DFT results

Task: estimate the r2SCAN result for Ba4As2S in I-42d.
Answer: non-SOC r2SCAN band gap 1.46 eV

Task: estimate the r2SCAN result for KTaSiO5 in No. 15.
Answer: non-SOC r2SCAN band gap 4.03 eV

Task: estimate the r2SCAN result for Cs2(N3)Br in No. 127.
Answer: non-SOC r2SCAN band gap 4.49 eV

Q: What does r2SCAN give for alumohydrocalcite (CaAl2(CO3)2(OH)4·4H2O)?
A: The non-SOC r2SCAN band gap is 5.99 eV.

Q: What does r2SCAN give for BaAgScS3 in No. 11?
A: The non-SOC r2SCAN band gap is 1.05 eV.

Q: What does r2SCAN give for Li2InAlTe4 in No. 82?
A: The non-SOC r2SCAN band gap is 2.14 eV.

Q: What does r2SCAN give for K2SeBr2Cl4 in No. 139?
A: The non-SOC r2SCAN band gap is 2.08 eV.

Task: estimate the r2SCAN result for Zn2InTaN4 in Pmn21.
Answer: non-SOC r2SCAN band gap 2.14 eV

Q: What does r2SCAN give for Cs2BeSiS4 in No. 70?
A: The non-SOC r2SCAN band gap is 3.80 eV.

Task: estimate the r2SCAN result for TlIn2GaBr4 in P2/m.
Answer: non-SOC r2SCAN band gap 1.43 eV

Task: estimate the r2SCAN result for Ca2HfO4 in No. 61.
Answer: non-SOC r2SCAN band gap 4.94 eV

Q: What does r2SCAN give for TlLaBr4 in No. 15?
A: The non-SOC r2SCAN band gap is 3.81 eV.

Task: estimate the r2SCAN result for MgAl2Cl8 in No. 15.
Answer: non-SOC r2SCAN band gap 5.95 eV

Q: What does r2SCAN give for Fr2NaAlF6 in No. 166?
A: The non-SOC r2SCAN band gap is 7.29 eV.

Q: What does r2SCAN give for Rb2Mg5As4 in No. 63?
A: The non-SOC r2SCAN band gap is 2.00 eV.

Q: What does r2SCAN give for Pb3(B3O7)(NO3) in No. 62?
A: The non-SOC r2SCAN band gap is 3.52 eV.

Task: estimate the r2SCAN result for BaGeF6 in No. 166.
Answer: non-SOC r2SCAN band gap 7.06 eV

Q: What does r2SCAN give for Cs2TiBr4Cl2 in No. 12?
A: The non-SOC r2SCAN band gap is 1.86 eV.

Task: estimate the r2SCAN result for LiLa4AlO8 in No. 65.
Answer: non-SOC r2SCAN band gap 2.77 eV

Task: estimate the r2SCAN result for C16H13NO4S in No. 2.
Answer: non-SOC r2SCAN band gap 2.77 eV

Task: estimate the r2SCAN result for ZnAlPS in R3m.
Answer: non-SOC r2SCAN band gap 2.56 eV

Q: What does r2SCAN give for CoAuO2 in No. 194?
A: The non-SOC r2SCAN band gap is 0.58 eV.

Q: What does r2SCAN give for K6Ge2O7 in P21/c?
A: The non-SOC r2SCAN band gap is 3.86 eV.

Task: estimate the r2SCAN result for Tl5LaS4 in No. 12.
Answer: non-SOC r2SCAN band gap 0.81 eV

Task: estimate the r2SCAN result for KPb2CuF8 in No. 2.
Answer: non-SOC r2SCAN band gap 0.46 eV

Q: What does r2SCAN give for PtSnSe in No. 29?
A: The non-SOC r2SCAN band gap is 0.44 eV.

Task: estimate the r2SCAN result for Ba(AsF6)(BF4) in No. 62.
Answer: non-SOC r2SCAN band gap 6.57 eV

Q: What does r2SCAN give for C10H10Cl6N2O2U in No. 2?
A: The non-SOC r2SCAN band gap is 2.69 eV.

Task: estimate the r2SCAN result for Cs2BaCd2S4 in No. 12.
Answer: non-SOC r2SCAN band gap 2.29 eV

Task: estimate the r2SCAN result for K3InBi2 in No. 72.
Answer: non-SOC r2SCAN band gap 0.66 eV

Task: estimate the r2SCAN result for C2H4NaO6P in No. 13.
Answer: non-SOC r2SCAN band gap 5.64 eV

Task: estimate the r2SCAN result for CsCuZrSe3 in Cmcm.
Answer: non-SOC r2SCAN band gap 0.51 eV